First-principles data

| crystal | space group | case | theory | remark | classical e⁻ capture barrier (CCD curve crossing, q_initial = 0) [eV] |
|---|---|---|---|---|---|
| monoclinic HfO2 | P21/c, monoclinic | Ta on the Hf site (TaHf), spin magnetic moments of 1 and 2 μB in charge states 0 and -1, respectively | DD-r2SCAN | from an extrapolated curve; such barriers missed their lab check, and real ones can be far lower | 0.01 |